First-principles data

crystal & symmetry & case & functional & remark & result & experimental value \\
\hline
NbWCo$_{4}$ & F$\bar{4}$3m, no. 216 & uniaxial strain ε = -1.5% along [110] & PBEsol & - & density 11.99 g/cm³; mean distance to the nearest neighbour 2.437 Å; shortest distance from Co to its first shell of neighbours 2.286 Å; longest distance from Co to its first shell of neighbours 2.340 Å; mean transverse strain 0.459 % & - \\
YPtSb & F-43m & - & r2SCAN & - & density 9.438 g/cm³; mean distance to the nearest neighbour 2.851 Å; lattice constant a 6.585 Å; mean distance from the Pt site to its 8 nearest neighbours 2.851 Å & a = 6.538 Å (MgAgAs type) \\
TiTaRuCu & F-43m & -0.8% biaxial strain in the (001) plane & PBE & - & density 10.73 g/cm³; mean distance to the nearest neighbour 2.704 Å; shortest distance from Cu to its first shell of neighbours 2.704 Å; longest distance from Cu to its first shell of neighbours 2.704 Å; strain normal to the (001) plane 1.526 % & - \\
AlB$_{3}$P$_{4}$ & C2/m, no. 12 & - & r2SCAN+D3(BJ) & - & density 2.335 g/cm³; mean distance to the nearest neighbour 1.916 Å; lattice constant a 29.04 Å; lattice constant b 3.186 Å; lattice constant c 5.709 Å; β of the conventional cell 99.07 ° & - \\
Cr$_{3}$In$_{2}$ & R$\bar{3}$m, no. 166 & - & PBE & - & density 7.804 g/cm³; mean distance to the nearest neighbour 2.475 Å; lattice constant a 5.445 Å; lattice constant c 19.17 Å; mean distance from the Cr site to its 11 nearest neighbours 2.708 Å & - \\
Ti$_{2}$NO & R$\bar{3}$m, no. 166 & - & PBEsol & - & density 5.492 g/cm³; mean distance to the nearest neighbour 2.083 Å; lattice constant a 2.987 Å; lattice constant c 14.76 Å; mean distance from the Ti site to its 6 nearest neighbours 2.121 Å & - \\
ZnCl$_{2}$ & R$\bar{3}$m, no. 166 & - & rVV10 & - & density 3.489 g/cm³; mean distance to the nearest neighbour 2.497 Å; lattice constant a 3.602 Å; lattice constant c 17.32 Å; mean distance from the Zn site to its 6 nearest neighbours 2.497 Å & ZnCl2 (phase not stated): density 2.9 g/cm³ (298 K) \\
ordered Mo$_{0.5}$W$_{0.5}$S$_{2}$ & P$\bar{6}$m2, no. 187 & - & PBE+D3(BJ) & - & density 6.513 g/cm³; mean distance to the nearest neighbour 2.403 Å; lattice constant a 3.151 Å; lattice constant c 12.10 Å; mean distance from the W site to its 6 nearest neighbours 2.407 Å & - \\
NaFeAsO4 & Pnma & - & PBE & not the ground state & density 4.061 g/cm³; mean distance to the nearest neighbour 1.857 Å; lattice constant a 10.78 Å; lattice constant b 6.341 Å; lattice constant c 5.208 Å; mean distance from the Fe site to its 6 nearest neighbours 2.213 Å & - \\
TiNbO4 & R-3m & - & PBEsol & - & density 5.867 g/cm³; mean distance to the nearest neighbour 2.098 Å; lattice constant a 3.465 Å; lattice constant c 16.72 Å; mean distance from the Nb site to its 8 nearest neighbours 2.104 Å & - \\
Sn$_{3}$N$_{4}$ & P31c, no. 159 & - & r2SCAN & - & density 5.774 g/cm³; mean distance to the nearest neighbour 2.031 Å; lattice constant a 9.116 Å; lattice constant c 6.589 Å; mean distance from the Sn site to its 4 nearest neighbours 2.042 Å & Sn3N4 (γ, spinel, Fd-3m): density 7.42 g/cm³ \\
ordered Zn$_{0.75}$Hg$_{0.25}$Te & Amm2, no. 38 & Ima2 ordering & PBEsol & - & density 6.379 g/cm³; mean distance to the nearest neighbour 2.652 Å; lattice constant a 4.366 Å; lattice constant b 8.740 Å; lattice constant c 12.38 Å & - \\